r2SCAN+U run on CoVO4 (space group Cmcm) finished: magnetization M = 0.0 μ_B/atom
r2SCAN+rVV10 run on rhombohedral K₂Th₅Sb₆ (space group R3̄m) finished: magnetization M = 0.0 μ_B/atom
r2SCAN+U run on hexagonal nickelous oxide (NiO) (space group P6₃/mmc) finished: magnetization M = 0.0 μ_B/atom
PBEsol run on tetragonal Sr₂Sc₇Hf₂In₃C₃O₂ (space group P4mm) finished: magnetization M = 0.0 μ_B/atom
rev-vdW-DF2 run on monoclinic Ga₃O₄F (space group C2/m) finished: magnetization M = 0.0 μ_B/atom
r2SCAN run on trigonal Na₂BaO₂ (space group P3̄m1) finished: magnetization M = 0.0 μ_B/atom
r2SCAN+U+rVV10 run on monoclinic K₄W₃Mo₃O₂₀ (space group P2₁) finished: magnetization M = 0.0 μ_B/atom
r2SCAN+U run on monoclinic Ba₇SrMn₄O₁₂ (space group Pm) finished: magnetization M = 0.0 μ_B/atom
r2SCAN run on cubic PtSbTe (space group P2₁3) finished: magnetization M = 0.0 μ_B/atom
HSE06 run on monoclinic LaYI₂Cl₄ (space group C2) finished: magnetization M = 0.0 μ_B/atom
r2SCAN run on orthorhombic BaTb₂S₄ (space group Pnma) (remark: 4f moments left out) finished: magnetization M = 0.0 μ_B/atom
r2SCAN+rVV10 run on rhombohedral W₆OBr₃Cl₇ (space group R32) finished: magnetization M = 0.0 μ_B/atom
r2SCAN run on MgSn2F9 (space group P-1) finished: magnetization M = 0.0 μ_B/atom
r2SCAN run on tetragonal Co₁₆OsPt₁₅ (space group P4/mmm) (remark: the magnetic order is undecided) finished: magnetization M = 1.2 μ_B/atom
r2SCAN+rVV10 run on monoclinic CdSb₂O₆ (space group P2) finished: magnetization M = 0.0 μ_B/atom
r2SCAN run on monoclinic Sr₂MgCdAs₂Se (space group P2/m) finished: magnetization M = 0.0 μ_B/atom
r2SCAN+rVV10 run on MgZn4Te5 (space group I-4) finished: magnetization M = 0.0 μ_B/atom
r2SCAN+rVV10 run on Sr3Ni4 (space group R-3m) finished: magnetization M = 0.0 μ_B/atom
r2SCAN+rVV10 run on GaSCl (space group R3m) finished: magnetization M = 0.0 μ_B/atom
r2SCAN run on Ti4Ge3Si (space group P21/m) finished: magnetization M = 0.0 μ_B/atom
r2SCAN run on trigonal ZnZrSe₂S (space group P3̄m1) finished: magnetization M = 0.0 μ_B/atom
r2SCAN run on monoclinic Cu₈Cd₃AlSn₃MoSe₁₂S₄ (space group Pm) finished: magnetization M = 0.1 μ_B/atom
r2SCAN run on triclinic Bi₄Nb₁₀TcTeO₃₆ (space group P1̄) (remark: the magnetic order is undecided) finished: magnetization M = 0.1 μ_B/atom
r2SCAN run on tetragonal KLiMn₂As₂ (space group P4/nmm) finished: magnetization M = 0.0 μ_B/atom